{"compound": "aqueous cleavage of the Si-Si bond of SiH2-SiH2 in the ring SiH2(SiH2)3 (a cluster model of amorphous silicon) by water", "system": "3 further explicit waters, in pure water, direct path with no adduct", "method": "DLPNO-CCSD(T)/CBS//B3LYP-D4 plus ωB97M-V/SMD solvation", "remark": "this method missed its lab check", "G(reactant complex) − G(separated reactants) at 25 °C [kJ/mol]": 25.0, "G(TS1) − G(separated reactants) for Si–O formation, Si–Si cleavage and H transfer at 25 °C [kJ/mol]": 103.4, "Gibbs free energy of the intermediate (bond cleaved, new group on the central atom) relative to the separated reactants at 25 °C [kJ/mol]": 71.1, "G_rel of the 2nd TS (2 H transfers, T = 25 °C, zero at isolated reactants) [kJ/mol]": 76.7, "product-complex free energy at 25 °C, referenced to the free reactants [kJ/mol]": -87.0}
{"compound": "reaction in water of the OH⁻ anion with the silicon nitride model compound Si(NH2)2(OH)-NH2 to break the Si–N bond", "system": "3 further explicit waters, etchant at 1 mol/L, associative path", "method": "LC-ωPBE-D3(BJ)/SMD//B3LYP-D4", "remark": "this method missed its lab check", "G(reactant complex) − G(separated reactants) at 25 °C [kJ/mol]": 11.0, "activation free energy ΔG‡ from the isolated reactants to TS1 at 25 °C (H transfer with formation of the Si-O bond) [kJ/mol]": 71.2, "ΔG(INT1, adduct) at 25 °C relative to separated reactants [kJ/mol]": 37.2, "Gibbs free energy of the second transition state (H transfer) relative to the separated reactants at 25 °C [kJ/mol]": 43.9, "G_rel of intermediate 2 (adduct, 25 °C, reference: reactants at infinite separation) [kJ/mol]": 21.3, "G_rel of the 3rd TS (Si-N bond-breaking step, T = 25 °C, zero at isolated reactants) [kJ/mol]": 25.0}
{"compound": "aqueous oxidation of the Si-H bond of Si(NH2)3-H (a cluster model of hydrogen-rich nitride or polysilazane) by H2O2", "system": "3 further explicit waters, etchant at 1 mol/L, multistep oxidation", "method": "ωB97M-V/C-PCM//B3LYP-D4", "remark": "this method missed its lab check", "G(reactant complex) − G(separated reactants) at 25 °C [kJ/mol]": 22.5, "ΔG(INT1, adduct) at 25 °C relative to separated reactants [kJ/mol]": -9.0, "Gibbs free energy of the second transition state (H transfer) relative to the separated reactants at 25 °C [kJ/mol]": 10.2, "G_rel of intermediate 2 (adduct, 25 °C, reference: reactants at infinite separation) [kJ/mol]": 13.8, "Gibbs energy of the third activated complex (Si-O bond forming) minus the summed Gibbs energies of the individual reactants at 25 °C [kJ/mol]": 58.5, "Gibbs free energy change for forming the third intermediate (adduct) from the isolated reactants at 25 °C [kJ/mol]": 62.8}
{"compound": "wet-etch reaction in which aqueous F⁻ breaks the Si-Si bond of silicon modeled as a Si(OH)3-SiH3 cluster", "system": "4 further explicit waters, etchant at 1 mol/L, associative path", "method": "r2SCAN-D4/SMD//B3LYP-D4", "remark": "this method missed its lab check", "G(reactant complex) − G(separated reactants) at 25 °C [kJ/mol]": 0.7, "first transition-state free energy referenced to the reactants at infinite separation (silicon–fluorine bond formation, 25 °C) [kJ/mol]": 37.3, "ΔG(INT1, adduct) at 25 °C relative to separated reactants [kJ/mol]": 19.5, "Gibbs free energy ΔG at 25 °C of the second transition state, in which the Si–Si bond breaks, referenced to infinitely separated reactants [kJ/mol]": 40.8, "Gibbs energy of the 2nd intermediate with respect to the infinitely separated reactants at 25 °C (bond ruptured, new group attached to the centre) [kJ/mol]": 7.4, "relative Gibbs energy of the third transition state (hydrogen transfer, 25 °C, separated reactants = 0) [kJ/mol]": 3.3}
{"compound": "Ti–N bond-breaking reaction of TiF3-NH2 (a cluster representing an oxidized titanium nitride surface) with F⁻ in water", "system": "3 further explicit waters, etchant at 1 mol/L, a path on which the metal first binds the new group", "method": "PBE0-D3(BJ)/SMD//B3LYP-D4", "remark": "this method missed its lab check; includes the metal's uptake of water; the metal may hold too few waters", "G(reactant complex) − G(separated reactants) at 25 °C [kJ/mol]": -82.9, "first transition-state free energy referenced to the reactants at infinite separation (titanium–fluorine bond formation, 25 °C) [kJ/mol]": -54.0, "G(intermediate) − G(separated reactants) at 25 °C (bond intact, new non-aqua ligand on the metal) [kJ/mol]": -115.3, "Gibbs free energy of TS2 (Ti–N bond cleavage) relative to the separated reactants at 25 °C [kJ/mol]": -79.5, "product-complex free energy at 25 °C, referenced to the free reactants [kJ/mol]": -118.0}
{"compound": "reaction of HF(aq) with the silicon nitride model cage Si4(NH)6 that breaks the Si–N bond of Si(OH)-NH at one corner (remaining corners terminated with H)", "system": "3 further explicit waters, etchant at 1 mol/L, associative path", "method": "ωB97M-V/SMD//B3LYP-D4", "remark": "this method missed its lab check", "G(reactant complex) − G(separated reactants) at 25 °C [kJ/mol]": -3.2, "first transition-state free energy referenced to the reactants at infinite separation (silicon–fluorine bond formation, 25 °C) [kJ/mol]": 11.7, "Gibbs free energy of the intermediate (adduct) relative to the separated reactants at 25 °C [kJ/mol]": -46.3, "Gibbs free energy of TS2 (Si–N bond cleavage) relative to the separated reactants at 25 °C [kJ/mol]": -44.1, "product-complex free energy at 25 °C, referenced to the free reactants [kJ/mol]": -109.6}
{"compound": "hydrolytic cleavage of Si–H by liquid water in the Si(SiH3)(SnH3)(OH)–H cluster representing SiGeSn", "system": "3 further explicit waters, in pure water, direct path with no adduct", "method": "ωB97M-V/C-PCM//B3LYP-D4", "remark": "this method missed its lab check", "G(reactant complex) − G(separated reactants) at 25 °C [kJ/mol]": 20.9, "relative Gibbs free energy of the TS for Si–O formation, Si–H cleavage and 3 H transfers at 25 °C (separated reactants = 0) [kJ/mol]": 117.7, "product-complex free energy at 25 °C, referenced to the free reactants [kJ/mol]": -64.6}
{"compound": "H3PO4-induced scission of the Si–O linkage of Si(OH)F2-OH in the aqueous phase", "system": "3 further explicit waters, etchant at 1 mol/L, associative path", "method": "PBE0-D3(BJ)/SMD//B3LYP-D4", "remark": "this method missed its lab check", "G(reactant complex) − G(separated reactants) at 25 °C [kJ/mol]": 10.0, "first transition-state free energy referenced to the reactants at infinite separation (silicon–oxygen bond formation, 25 °C) [kJ/mol]": 34.5, "ΔG(INT1, adduct) at 25 °C relative to separated reactants [kJ/mol]": 17.2, "G_rel of intermediate 2 (adduct, 25 °C, reference: reactants at infinite separation) [kJ/mol]": 28.9, "Gibbs free energy change for forming the third intermediate (adduct) from the isolated reactants at 25 °C [kJ/mol]": 30.1, "G_rel of the 3rd TS (Si-O bond-breaking step, T = 25 °C, zero at isolated reactants) [kJ/mol]": 32.6}
{"compound": "the aqueous cleavage of the Si-O bond of Si(CH3)3-OSi(OH)3 (a cluster model of a silylated oxide or low-k film) by HO2⁻ (keeping its O-O bond)", "system": "3 further explicit waters, etchant at 1 mol/L, associative path", "method": "r2SCAN-D4/SMD//B3LYP-D4", "remark": "this method missed its lab check", "G(reactant complex) − G(separated reactants) at 25 °C [kJ/mol]": -20.4, "Gibbs free energy of the intermediate (adduct) relative to the separated reactants at 25 °C [kJ/mol]": 51.4, "Gibbs free energy of TS2 (Si–O bond cleavage) relative to the separated reactants at 25 °C [kJ/mol]": 61.6, "product-complex free energy at 25 °C, referenced to the free reactants [kJ/mol]": -2.4}
{"compound": "attack of aqueous H3PO4 that severs the Zn–O bond of Zn(OH)(H2O)2–OSn(OH)3 (a molecular model of indium, gallium, zinc or tin oxides such as IGZO or ITO)", "system": "3 further explicit waters, etchant at 1 mol/L, a path on which the metal first binds the new group", "method": "r2SCAN-D4/SMD//B3LYP-D4", "remark": "this method missed its lab check; includes the metal's uptake of water; the metal may hold too few waters; forms with a further bridge, which can be much lower, were left out", "G(reactant complex) − G(separated reactants) at 25 °C [kJ/mol]": -123.0, "first transition-state free energy referenced to the reactants at infinite separation (zinc–oxygen bond formation, 25 °C) [kJ/mol]": -113.4, "G(intermediate) − G(separated reactants) at 25 °C (bond intact, new non-aqua ligand on the metal) [kJ/mol]": -125.7, "Gibbs free energy of TS2 (Zn–O bond cleavage) relative to the separated reactants at 25 °C [kJ/mol]": -112.8, "product-complex free energy at 25 °C, referenced to the free reactants [kJ/mol]": -118.2}
{"compound": "aqueous cleavage of the Si-N bond of Si(SiH3)(NH2)2-NHSiH3 (a cluster model of silicon-rich nitride) by OH⁻", "system": "3 further explicit waters, etchant at 1 mol/L, associative path", "method": "ωB97M-V/C-PCM//B3LYP-D4", "remark": "this method missed its lab check", "G(reactant complex) − G(separated reactants) at 25 °C [kJ/mol]": 37.8, "first transition-state free energy referenced to the reactants at infinite separation (silicon–oxygen bond formation, 25 °C) [kJ/mol]": 49.4, "Gibbs free energy of the intermediate (adduct) relative to the separated reactants at 25 °C [kJ/mol]": 20.1, "free-energy change from the separated reactants to the second transition state (Si–N bond scission accompanied by hydrogen transfer) at 25 °C [kJ/mol]": 55.2, "product-complex free energy at 25 °C, referenced to the free reactants [kJ/mol]": -19.0}
{"compound": "wet-etch step in which aqueous HF2⁻ breaks the Si-N bond of the SiBN cluster model Si(NH2)3-NHBH2", "system": "3 further explicit waters, etchant at 1 mol/L, associative path", "method": "r2SCAN-D4/SMD//B3LYP-D4", "remark": "this method missed its lab check", "G(reactant complex) − G(separated reactants) at 25 °C [kJ/mol]": 14.1, "first transition-state free energy referenced to the reactants at infinite separation (silicon–fluorine bond formation, 25 °C) [kJ/mol]": 23.1, "ΔG(INT1, adduct) at 25 °C relative to separated reactants [kJ/mol]": -27.5, "Gibbs free energy of the second transition state (H transfer) relative to the separated reactants at 25 °C [kJ/mol]": 64.9, "G_rel of intermediate 2 (adduct, 25 °C, reference: reactants at infinite separation) [kJ/mol]": 41.8, "Gibbs free energy of TS3 (Si-N bond cleavage and H transfer) relative to the separated reactants at 25 °C [kJ/mol]": 48.1}
{"compound": "aqueous oxidation of the Si-Si bond of Si(OH)-Si across the dimer of a nine-atom cage cut from Si(100) and capped with H (a cluster model of silicon) by H2O2", "system": "3 further explicit waters, etchant at 1 mol/L, multistep oxidation", "method": "LC-ωPBE-D3(BJ)/SMD//B3LYP-D4", "remark": "this method missed its lab check", "G(reactant complex) − G(separated reactants) at 25 °C [kJ/mol]": 23.1, "Gibbs free energy of the intermediate (adduct) relative to the separated reactants at 25 °C [kJ/mol]": 82.2, "Gibbs free energy of TS2 (Si–O bond formation, Si–Si and O–O bond cleavage, 2 H transfers) relative to the separated reactants at 25 °C [kJ/mol]": 109.7, "product-complex free energy at 25 °C, referenced to the free reactants [kJ/mol]": -480.7}
{"compound": "the aqueous cleavage of the Si-Si bond of Si(SiH3)2F-SiH3 (a cluster model of silicon) by water", "system": "3 further explicit waters, in pure water, associative path", "method": "r2SCAN-D4/SMD//B3LYP-D4", "remark": "this method missed its lab check", "G(reactant complex) − G(separated reactants) at 25 °C [kJ/mol]": 17.7, "Gibbs free energy of the intermediate (adduct) relative to the separated reactants at 25 °C [kJ/mol]": 65.5, "ΔG‡ of TS2 for Si–Si scission with 2 H transfers at 25 °C, measured from the separated reactants [kJ/mol]": 97.1, "product-complex free energy at 25 °C, referenced to the free reactants [kJ/mol]": -67.0}
{"compound": "Si–Ge bond cleavage in Si(GeH3)3-GeH3 (a cluster model of SiGe) by F⁻ in aqueous solution", "system": "3 further explicit waters, etchant at 1 mol/L, associative path", "method": "LC-ωPBE-D3(BJ)/SMD//B3LYP-D4", "remark": "this method missed its lab check", "G(reactant complex) − G(separated reactants) at 25 °C [kJ/mol]": 31.5, "first transition-state free energy referenced to the reactants at infinite separation (silicon–fluorine bond formation, 25 °C) [kJ/mol]": 80.2, "ΔG(INT1, adduct) at 25 °C relative to separated reactants [kJ/mol]": 76.8, "Gibbs energy of the 2nd intermediate with respect to the infinitely separated reactants at 25 °C (bond ruptured, new group attached to the centre) [kJ/mol]": 111.3, "free energy of the third transition state (Si–O bond forming, hydrogen transfer) with respect to the isolated reactants at 25 °C [kJ/mol]": 125.3, "product-complex free energy at 25 °C, referenced to the free reactants [kJ/mol]": 28.1}
{"compound": "the aqueous cleavage of the Ge-Ge bond of Ge(GeH3)2F-GeH3 (a cluster model of germanium) by OH⁻", "system": "3 further explicit waters, etchant at 1 mol/L", "method": "ωB97M-V/SMD//B3LYP-D4", "remark": "this method missed its lab check", "G(reactant complex) − G(separated reactants) at 25 °C [kJ/mol]": 24.6, "product-complex free energy at 25 °C, referenced to the free reactants [kJ/mol]": 11.4}
{"compound": "aqueous cleavage of the Si-H bond of Si(OSiH3)3-H (a cluster model of silicon's native oxide) by F⁻", "system": "3 further explicit waters, etchant at 1 mol/L, associative path", "method": "LC-ωPBE-D3(BJ)/SMD//B3LYP-D4", "remark": "this method missed its lab check", "G(reactant complex) − G(separated reactants) at 25 °C [kJ/mol]": 50.7, "Gibbs free energy of the intermediate (adduct) relative to the separated reactants at 25 °C [kJ/mol]": 38.0, "Gibbs energy of the second transition state relative to the separated reactants (Si-O forms, Si-H breaks and 2 H transfers, 25 °C) [kJ/mol]": 85.4, "product-complex free energy at 25 °C, referenced to the free reactants [kJ/mol]": -45.9}
{"compound": "Si–Si bond rupture by HF in an aqueous medium for silicon modeled as SiH3-SiH3", "system": "3 further explicit waters, etchant at 1 mol/L, associative path", "method": "r2SCAN-D4/SMD//B3LYP-D4", "remark": "this method missed its lab check", "G(reactant complex) − G(separated reactants) at 25 °C [kJ/mol]": 28.3, "Gibbs free energy of the intermediate (adduct) relative to the separated reactants at 25 °C [kJ/mol]": 79.6, "ΔG‡ of TS2 for Si–Si scission with 2 H transfers at 25 °C, measured from the separated reactants [kJ/mol]": 104.2, "product-complex free energy at 25 °C, referenced to the free reactants [kJ/mol]": -47.8}
{"compound": "wet-etch step in which aqueous HF2⁻ breaks the Hf-O bond of the HfO2 cluster model Hf(OH)3-OHf(OH)3", "system": "1 further explicit water, etchant at 1 mol/L, a path on which the metal first binds the new group", "method": "ωB97M-V/C-PCM//B3LYP-D4", "remark": "this method missed its lab check; includes the metal's uptake of water; the metal may hold too few waters; with so few waters the separated reactants lie too high, so the etchant seems too reactive; forms with a further bridge, which can be much lower, were left out", "G(reactant complex) − G(separated reactants) at 25 °C [kJ/mol]": -19.1, "ΔG(INT1) at 25 °C relative to separated reactants (scissile bond intact, incoming non-water ligand coordinated to the metal) [kJ/mol]": -105.6, "Gibbs energy of the Hf–F bond-forming transition state (TS2) at 25 °C measured from the reactants at infinite separation [kJ/mol]": -86.1, "Gibbs free energy of the second intermediate (bond intact, new non-water ligand on the metal) relative to the separated reactants at 25 °C [kJ/mol]": -181.2, "relative Gibbs energy of the third transition state (hydrogen transfer, 25 °C, separated reactants = 0) [kJ/mol]": -130.5, "G(INT3) − G(separated reactants) at 25 °C with the bond intact and a new non-water group bound to the metal [kJ/mol]": -191.6}
{"compound": "the aqueous cleavage of the Si-O bond of Si(OSiH3)2(OH)-OSiH3 (a cluster model of SiO2) by HO2⁻ (keeping its O-O bond)", "system": "3 further explicit waters, etchant at 1 mol/L, associative path", "method": "PBE0-D3(BJ)/SMD//B3LYP-D4", "remark": "this method missed its lab check", "G(reactant complex) − G(separated reactants) at 25 °C [kJ/mol]": -18.4, "first transition-state free energy referenced to the reactants at infinite separation (silicon–oxygen bond formation, 25 °C) [kJ/mol]": 40.8, "Gibbs free energy of the intermediate (adduct) relative to the separated reactants at 25 °C [kJ/mol]": 10.4, "Gibbs free energy of TS2 (Si–O bond cleavage) relative to the separated reactants at 25 °C [kJ/mol]": 50.2, "product-complex free energy at 25 °C, referenced to the free reactants [kJ/mol]": 6.6}
{"compound": "Ge–Si oxidation by HO2⁻(aq) in SiGe modeled as the GeH(SiH3)2-SiH3 cluster", "system": "3 further explicit waters, etchant at 1 mol/L, multistep oxidation", "method": "ωB97M-V/SMD//B3LYP-D4", "remark": "this method missed its lab check", "G(reactant complex) − G(separated reactants) at 25 °C [kJ/mol]": 24.9, "first transition-state free energy referenced to the reactants at infinite separation (silicon–oxygen bond formation, 25 °C) [kJ/mol]": 34.6, "IM1 Gibbs energy minus the sum of the isolated reactant Gibbs energies (bond unbroken, T = 25 °C) [kJ/mol]": 9.6, "Gibbs free energy of the second intermediate (bond cleaved, nothing in its place) relative to the separated reactants at 25 °C [kJ/mol]": 3.9, "Gibbs energy of the third transition state relative to the separated reactants (Ge-O forms and O-O breaks, 25 °C) [kJ/mol]": 40.8, "product-complex free energy at 25 °C, referenced to the free reactants [kJ/mol]": -404.1}
{"compound": "the aqueous cleavage of the Si-O bond of Si(OH)-O at a bridgehead of the cage Si(OSiH2O)3SiH (a cluster model of SiO2) by OH⁻", "system": "3 further explicit waters, etchant at 1 mol/L, associative path", "method": "ωB97M-V/SMD//B3LYP-D4", "remark": "this method missed its lab check", "G(reactant complex) − G(separated reactants) at 25 °C [kJ/mol]": -17.7, "first transition-state Gibbs energy referenced to infinitely separated reactants (silicon–oxygen bond formation and 2 hydrogen transfers, 25 °C) [kJ/mol]": 45.6, "Gibbs free energy of the intermediate (adduct) relative to the separated reactants at 25 °C [kJ/mol]": 0.6, "Gibbs free energy of TS2 (Si–O bond cleavage) relative to the separated reactants at 25 °C [kJ/mol]": 16.8, "product-complex free energy at 25 °C, referenced to the free reactants [kJ/mol]": -23.5}
{"compound": "the aqueous cleavage of the Si-N bond of Si(OH)2-NH in the ring Si(OH)2NH(SiH2NH)2 (a cluster model of silicon nitride) by OH⁻", "system": "3 further explicit waters, etchant at 1 mol/L, associative path", "method": "ωB97M-V/C-PCM//B3LYP-D4", "remark": "this method missed its lab check", "G(reactant complex) − G(separated reactants) at 25 °C [kJ/mol]": 0.5, "first transition-state free energy referenced to the reactants at infinite separation (silicon–oxygen bond formation, 25 °C) [kJ/mol]": 43.6, "Gibbs free energy of the intermediate (adduct) relative to the separated reactants at 25 °C [kJ/mol]": 24.3, "ΔG_TS2 (Si-N breaking + 2 H transfers, T = 25 °C, relative to the free reactants) [kJ/mol]": 50.0, "product-complex free energy at 25 °C, referenced to the free reactants [kJ/mol]": -45.8}
{"compound": "Si-C hydrolysis step in acidic wet etching of low-k OSG (modeled by the SiF3-CH3 cluster) with aqueous H3O⁺", "system": "6 further explicit waters, etchant at 1 mol/L, associative path", "method": "ωB97M-V/SMD//B3LYP-D4", "remark": "this method missed its lab check; probably too high, as the hydronium must stay beside the bond", "G(reactant complex) − G(separated reactants) at 25 °C [kJ/mol]": 29.6, "activation free energy ΔG‡ from the isolated reactants to TS1 at 25 °C (H transfer with formation of the Si-O bond) [kJ/mol]": 56.3, "Gibbs free energy of the intermediate (adduct) relative to the separated reactants at 25 °C [kJ/mol]": 52.7, "ΔG_TS2 relative to the free reactants (Si-C breaking with H transfer, T = 25 °C) [kJ/mol]": 156.8, "product-complex free energy at 25 °C, referenced to the free reactants [kJ/mol]": -57.2}
{"compound": "aqueous cleavage of the Si-As bond of Si(OH)3-AsH2 (a cluster model of arsenic-doped silicon) by HF2⁻", "system": "3 further explicit waters, etchant at 1 mol/L, associative path", "method": "ωB97M-V/C-PCM//B3LYP-D4", "remark": "this method missed its lab check", "G(reactant complex) − G(separated reactants) at 25 °C [kJ/mol]": 6.6, "first transition-state free energy referenced to the reactants at infinite separation (silicon–fluorine bond formation, 25 °C) [kJ/mol]": 62.1, "ΔG(INT1, adduct) at 25 °C relative to separated reactants [kJ/mol]": 27.8, "Gibbs energy of the 2nd intermediate with respect to the infinitely separated reactants at 25 °C (bond ruptured, new group attached to the centre) [kJ/mol]": 5.9, "product-complex free energy at 25 °C, referenced to the free reactants [kJ/mol]": -84.2}
{"compound": "H3O⁺-assisted hydrolysis of Sn(OH)2F–OSn(OH)3 (a cluster mimicking SnO2) at the Sn–O bond in water", "system": "3 further explicit waters, etchant at 1 mol/L, hydrolysis", "method": "r2SCAN-D4/SMD//B3LYP-D4", "remark": "this method missed its lab check; includes the metal's uptake of water; the metal may hold too few waters; forms with a further bridge, which can be much lower, were left out", "G(reactant complex) − G(separated reactants) at 25 °C [kJ/mol]": -97.7, "Gibbs free energy of activation for Sn–O bond cleavage at 25 °C relative to the separated reactants [kJ/mol]": -53.1, "product-complex free energy at 25 °C, referenced to the free reactants [kJ/mol]": -87.3}
{"compound": "aqueous cleavage of the Si-P bond of SiH2(OH)-PH2 (a cluster model of phosphorus-doped silicon) by water", "system": "3 further explicit waters, in pure water, associative path", "method": "ωB97M-V/SMD//B3LYP-D4", "remark": "this method missed its lab check", "G(reactant complex) − G(separated reactants) at 25 °C [kJ/mol]": 18.7, "first transition-state Gibbs energy referenced to infinitely separated reactants (silicon–oxygen bond formation and 3 hydrogen transfers, 25 °C) [kJ/mol]": 94.2, "Gibbs free energy of the intermediate (adduct) relative to the separated reactants at 25 °C [kJ/mol]": 78.0, "ΔG_TS2 (Si-P breaking + 3 H transfers, T = 25 °C, relative to the free reactants) [kJ/mol]": 99.1, "product-complex free energy at 25 °C, referenced to the free reactants [kJ/mol]": -64.4}
{"compound": "Si–Si backbond rupture by F⁻ in an aqueous medium at a Si(100) site modeled as SiH(OH)-Si on an edge of a Si10 cage with H termination", "system": "3 further explicit waters, etchant at 1 mol/L, associative path", "method": "LC-ωPBE-D3(BJ)/SMD//B3LYP-D4", "remark": "this method missed its lab check", "G(reactant complex) − G(separated reactants) at 25 °C [kJ/mol]": 21.7, "first transition-state free energy referenced to the reactants at infinite separation (silicon–fluorine bond formation, 25 °C) [kJ/mol]": 56.9, "ΔG(INT1, adduct) at 25 °C relative to separated reactants [kJ/mol]": 41.0, "Gibbs energy of the 2nd intermediate with respect to the infinitely separated reactants at 25 °C (bond ruptured, new group attached to the centre) [kJ/mol]": 61.3, "relative Gibbs energy of the third transition state (hydrogen transfer, 25 °C, separated reactants = 0) [kJ/mol]": 66.6, "product-complex free energy at 25 °C, referenced to the free reactants [kJ/mol]": -19.4}
{"compound": "Y-O bond breaking by HCl(aq) in Y2O3 modeled as an YCl2(H2O)-OY(OH)2(H2O) cluster", "system": "3 further explicit waters, etchant at 1 mol/L, its parts already together, a path on which the metal first binds the new group", "method": "LC-ωPBE-D3(BJ)/SMD//B3LYP-D4", "remark": "this method missed its lab check; includes the metal's uptake of water; the metal may hold too few waters; forms with a further bridge, which can be much lower, were left out", "G(reactant complex) − G(separated reactants) at 25 °C [kJ/mol]": -140.1, "first transition-state free energy referenced to the reactants at infinite separation (yttrium–chlorine bond formation, 25 °C) [kJ/mol]": -121.7, "ΔG(INT1) at 25 °C relative to separated reactants (scissile bond intact, incoming non-water ligand coordinated to the metal) [kJ/mol]": -148.7, "G_rel of the 2nd TS (2 H transfers, T = 25 °C, zero at isolated reactants) [kJ/mol]": -94.7, "Gibbs free energy of the second intermediate (bond intact, new non-water ligand on the metal) relative to the separated reactants at 25 °C [kJ/mol]": -92.7, "G_rel of the 3rd TS (Y-O bond-breaking step, T = 25 °C, zero at isolated reactants) [kJ/mol]": -83.2}
{"compound": "aqueous oxidation of the Si-H bond of Si(OSiH3)2(SiH3)-H (a cluster model of silicon's native oxide) by peracetic acid", "system": "3 further explicit waters, etchant at 1 mol/L, multistep oxidation", "method": "LC-ωPBE-D3(BJ)/SMD//B3LYP-D4", "remark": "this method missed its lab check", "G(reactant complex) − G(separated reactants) at 25 °C [kJ/mol]": 27.3, "first transition-state Gibbs energy referenced to infinitely separated reactants (silicon–oxygen bond formation and 2 hydrogen transfers, 25 °C) [kJ/mol]": 66.1, "Gibbs free energy of the intermediate (adduct) relative to the separated reactants at 25 °C [kJ/mol]": 63.2, "ΔG(TS2) vs. separated reactants (O–H formation, Si–H and O–O scission, H transfer, 25 °C) [kJ/mol]": 114.5, "product-complex free energy at 25 °C, referenced to the free reactants [kJ/mol]": -438.9}
{"compound": "aqueous cleavage of the B-O bond of B(OH)2-OSi(OH)3 (a cluster model of borosilicate glass) by F⁻ with NH4⁺", "system": "3 further explicit waters, etchant at 1 mol/L, its parts already together, associative path", "method": "r2SCAN-D4/SMD//B3LYP-D4", "remark": "this method missed its lab check", "G(reactant complex) − G(separated reactants) at 25 °C [kJ/mol]": -3.5, "first transition-state free energy referenced to the reactants at infinite separation (boron–fluorine bond formation, 25 °C) [kJ/mol]": 29.8, "Gibbs free energy of the intermediate (adduct) relative to the separated reactants at 25 °C [kJ/mol]": -3.1, "Gibbs free energy of TS2 (B–O bond cleavage) relative to the separated reactants at 25 °C [kJ/mol]": 48.9, "product-complex free energy at 25 °C, referenced to the free reactants [kJ/mol]": 1.4}
{"compound": "H3PO4-induced splitting of the Si–N bond in a water-solvated silicon nitride cluster (Si(NHSiH3)2(OH)-NHSiH3)", "system": "3 further explicit waters, etchant at 1 mol/L, associative path", "method": "ωB97M-V/SMD//B3LYP-D4", "remark": "this method missed its lab check", "G(reactant complex) − G(separated reactants) at 25 °C [kJ/mol]": 27.0, "ΔG(INT1, adduct) at 25 °C relative to separated reactants [kJ/mol]": 22.1, "Gibbs free energy of the second transition state (H transfer) relative to the separated reactants at 25 °C [kJ/mol]": 31.8, "G_rel of intermediate 2 (adduct, 25 °C, reference: reactants at infinite separation) [kJ/mol]": 14.8, "G_rel of the 3rd TS (Si-N bond-breaking step, T = 25 °C, zero at isolated reactants) [kJ/mol]": 24.9, "product-complex free energy at 25 °C, referenced to the free reactants [kJ/mol]": -32.2}